Calculated properties

With B3LYP-D4/C-PCM with no outer waters, we obtain for aqueous-phase [In(CH$_{2}$N$_{5}$)$_{2}$(OH)(H$_{2}$O)$_{3}$] (distorted octahedral, singlet, ligand bound by 2 ring N; ligand, in any protonation state: 5-aminotetrazolate) a shortest bond length from In to the ligand's ring N of 2.191 Å, a longest bond length from In to the ligand's ring N of 2.220 Å, a bond length from In to hydroxide of 2.077 Å, a shortest bond length from In to water of 2.284 Å and a longest bond length from In to water of 2.335 Å.